Computed values

| compound | symmetry | functional | remark | result |
|---|---|---|---|---|
| tetragonal Ir2ZnB2 | I4/mmm, No. 139 | DFT-r2SCAN | - | mass density 14.13 g/cm³; cohesive energy E_c 5.81 eV per atom; DOS(E_F) 0.232 per eV per atom |
| GaSb–AlSb alloy (30% AlSb) doped with Zn to 10^19.38 cm⁻³, grown at 400 °C, anion share 1 and a hydrogen partial pressure of 10^−1 bar, with a post-growth anneal at 400 °C | - | VASP (PBEsol with hybrid band edges) | in holes, at the solubility limit | base-10 logarithm of the doping limit per cm³ 19.96 |